Crystal  System  Method  Remark  Lowest formation energy plus long-range migration barrier (charge +1) [eV]
H interstitial in amorphous In-Ga-O (In:Ga = 1:2)  180-atom sample no. 1, Fermi level at the conduction band minimum, against ½H2  DD-PBE0  a learned potential made the glass; the activation energy is too high, to judge by measurements  0.95
interstitial H in amorphous Sn-Zn oxide (Sn:Zn = 1:1)  155-atom sample no. 2, Fermi level at the conduction band minimum, against ½H2  DFT (r2SCAN)  a learned potential made the glass; the activation energy is too high, to judge by measurements on In-Ga-Zn oxides  -0.27